| formula | space group | system | functional | remark | result |
|---|---|---|---|---|---|
| BiNbBr | P3m1 | - | LDA (VWN) | - | DOS within ~0.2 eV of E_F 0.650 states/eV per atom; ⟨v_F⟩ 3.852 10⁵ m/s |
| Ag7Li | Fm-3m | shear strain of +3% between the [001] and [110] directions | PBEsol | doubtful: the k-mesh, or the interpolation on it, may be too coarse | DOS within ~0.2 eV of E_F 0.283 states/eV per atom |
| In6GeS | P-6m2 | at 1.5 GPa | LDA | - | DOS within ~0.2 eV of E_F 0.382 states/eV per atom |
| WTaSi4 | Cmmm | - | PBEsol | - | DOS within ~0.2 eV of E_F 0.235 states/eV per atom |
| NiAs-type MoN | P63/mmc | -1% uniaxial strain along [1-100] | PBEsol | - | DOS within ~0.2 eV of E_F 0.456 states/eV per atom; ⟨v_F⟩ 7.100 10⁵ m/s |
| TiGe | P6_3/mmc | P63/mmc symmetry prior to optimization | LDA | - | DOS within ~0.2 eV of E_F 0.251 states/eV per atom; ⟨v_F⟩ 3.363 10⁵ m/s |
| WTa2C3 | Immm | - | PBE | - | DOS within ~0.2 eV of E_F 0.363 states/eV per atom |
| Al2Hf5C3 | R-3m | -1.2% [11-20] uniaxial strain | PBE | doubtful | DOS within ~0.2 eV of E_F 0.247 states/eV per atom |
| delafossite PdCoO2 | R-3m | - | PW91 | doubtful | DOS within ~0.2 eV of E_F 0.187 states/eV per atom |
| Heusler SnCuNi2 | - | -1.2% [111] uniaxial strain | WC | - | DOS within ~0.2 eV of E_F 0.564 states/eV per atom; ⟨v_F⟩ 6.026 10⁵ m/s |
| CuAu2Ni | C2/m | at 3 GPa | PBE | doubtful | DOS within ~0.2 eV of E_F 0.566 states/eV per atom |
| SnCu2Ag | F-43m | at the lattice parameters of AgCu2Ga | PBEsol | - | DOS within ~0.2 eV of E_F 0.197 states/eV per atom; ⟨v_F⟩ 13.21 10⁵ m/s |
| RuCr3As4 | P2/m | - | r²SCAN | - | DOS within ~0.2 eV of E_F 0.437 states/eV per atom; spin polarization ratio near the Fermi energy 40.40 %; maximum atom-resolved spin moment 2.815 μB |
| RuCuGa4 | Pmmm | +1.5% biaxial strain in the (001) plane | revPBE | - | DOS within ~0.2 eV of E_F 0.361 states/eV per atom |
| Si4GeC3 | P-43m | - | PBEsol | doubtful | DOS within ~0.2 eV of E_F 0.117 states/eV per atom |
| ZrSnSe2Te2 | - | sheet | PBEsol | doubtful | DOS within ~0.2 eV of E_F 0.293 states/eV per atom |
| AlTi | P4/nmm | - | PBEsol | - | DOS within ~0.2 eV of E_F 0.941 states/eV per atom; ⟨v_F⟩ 3.019 10⁵ m/s |
| NaLiMn2S4 | Pmm2 | +1% biaxial strain in the (001) plane, other dimensions held | PBE | not the ground state | DOS within ~0.2 eV of E_F 0.422 states/eV per atom; spin polarization ratio near the Fermi energy 78.75 %; maximum atom-resolved spin moment 3.761 μB; strain energy per atom 0.660 meV atom⁻¹; average in-plane stress (tensile positive) 1.040 GPa |
| AlCo2Nb | P4/mmm | - | PBEsol | - | DOS within ~0.2 eV of E_F 0.862 states/eV per atom; ⟨v_F⟩ 2.536 10⁵ m/s; spin polarization ratio near the Fermi energy -2.17 %; C11 316.7 GPa; C12 117.6 GPa; C13 163.9 GPa |
| Ni2RuGe | Fm-3m | - | WC | - | DOS within ~0.2 eV of E_F 1.344 states/eV per atom; ⟨v_F⟩ 1.684 10⁵ m/s |
| Ru3NiCuAl3 | Amm2 | +1% biaxial strain in the (001) plane | RPBE | - | DOS within ~0.2 eV of E_F 0.952 states/eV per atom |
| 1T-PtSe2 | P-3m1 | on the lattice of PtS2 | r²SCAN | - | DOS within ~0.2 eV of E_F 0.196 states/eV per atom; ⟨v_F⟩ 4.025 10⁵ m/s |
| AlCu | P-6m2 | -2.25% strain along [0001], no Poisson relaxation | PBE | - | DOS within ~0.2 eV of E_F 0.245 states/eV per atom; ⟨v_F⟩ 8.547 10⁵ m/s; strain energy per atom 5.661 meV atom⁻¹; uniaxial stress σ (positive in tension) -5.864 GPa |
| Ni2LaP2 | I4/mmm | - | WC | - | DOS within ~0.2 eV of E_F 0.388 states/eV per atom |